First-principles data

Compound	Space group	Case	Functional	Remark	Result
Ba2MgBi2	#36	(100) surface, film 7.5 angstroms in thickness	r2SCAN	-	surface formation energy 0.69 J m⁻²
Ga4NP2As	P3m1	(11-20) surface, 5.6 Å film	LDA	-	CBM depth below vacuum 4.60 eV
SiO2 (silica)	-	(10-11) slab, approximately 14 Å thick	HSE06	-	CBM depth below vacuum 4.17 eV
ScAgSn	#187	(11-20) surface, film 7.0 angstroms in thickness	WC	-	work function Φ 4.24 eV
TiCrIr6	P4/mmm	neutral Ti vacancy, 32-atom cell	r2SCAN	-	average outward relaxation of the first-neighbor shell around the defect -0.028 Å; maximum atomic displacement in the host lattice 0.044 Å
BaTiO3	C2/m	neutral H interstitial, 30-atom cell, from the pure elements	r2SCAN	-	defect formation enthalpy ΔH_f 0.85 eV
ordered SrCu2Sn0.5Ge1.5	#115	neutral missing Sr atom, pure-element reservoirs, 30-atom supercell	HSE06	doubtful: it includes the strain energy of another functional's geometry	defect formation enthalpy ΔH_f 3.73 eV
ordered In0.75Al0.25As0.5Sb0.5	#156	(11-20) surface, film 4.4 angstroms in thickness	LDA	-	VBM depth below vacuum 5.38 eV
LaAuS2	Pbcm	-	HSEsol	-	calculated maximum bandgap in the neighbourhood of the Fermi energy 2.022 eV; calculated highest occupied to lowest unoccupied eigenvalue gap 2.022 eV
Nb10Ge7	#162	-	HSE06	-	near-Fermi-level density of states (DOS, window half-width ≈ 0.4 eV) 0.417 states/eV per atom
Au5AgZn4	P4/mmm	-	r2SCAN	-	cell parameter a 3.068 Å; c-axis length 16.97 Å; ρ 14.07 g/cm³; average nearest-neighbor distance ⟨d_NN⟩ 2.730 Å; minimum nearest-neighbour distance 2.690 Å
Al2GaP2As	Imm2	(010) surface, 5.9 Å film	HSE06@PBE	-	CBM depth below vacuum 4.81 eV
B2 rhodium aluminide	#221	Ru on the Al site, x_Ru = 6.25%	r²SCAN+SOC	doubtful	cell spin magnetic moment 3.491 μ_B; largest local magnetic moment (spin contribution) 2.134 μ_B
LaCuPdSb2	#67	In on the Sb site (4-fold site), 1 in every 12 substituted	r2SCAN	-	substitution energy E_sub -0.05 eV
ordered InAs0.2Sb0.8	#8	neutral interstitial H, pure-element reservoirs, 30-atom supercell	SevenNet-l3i5 (machine-learned potential)	-	defect formation enthalpy ΔH_f 0.79 eV
Rh2CoAl3	#123	(110) surface, film 8.3 angstroms in thickness	LDA (VWN)	-	calculated band gap E_g 0.00 eV
Sn3Ge2	Cm	neutral Sn vacancy (site 2 of 6), 30-atom cell	r2SCAN	-	near-Fermi-level density of states (DOS, window half-width ≈ 0.4 eV) 0.265 states/eV per atom
Cd6ZnHgS6Te2	P1	-	r2SCAN	-	volume per atom 27.0 Å3/atom
Y3ScAl2In2N8	#10	-	PBEsol	-	volume per atom 12.1 Å3/atom
Sr5Al6	#187	neutral missing Sr atom (5-fold site), 33-atom host supercell, Al-rich regime	r²SCAN+SOC	doubtful: it includes the strain energy of another functional's geometry	defect formation enthalpy ΔH_f 1.78 eV
Hg2Mo2O7	#13	Zn on the Hg site, 1 in every 8 substituted	r2SCAN	-	substitution energy E_sub -0.90 eV
ordered Ba0.25Sr0.75ZrO3	#6	neutral missing Sr atom (site 1 of 3), simulation box of 40 atoms	GAM	-	cell spin magnetic moment 2 μ_B; largest local magnetic moment (spin contribution) 0.169 μ_B
Ti3Sn	#221	La on the Ti site, 1 in every 24 substituted	LDA	-	near-Fermi-level density of states (DOS, window half-width ≈ 0.4 eV) 1.493 states/eV per atom
Mg5Rh6Bi	-	(010) film, about 13 Å thick ({110} on the underlying cubic axes), with Cd for the outermost Mg	HSEsol	-	work function Φ 4.60 eV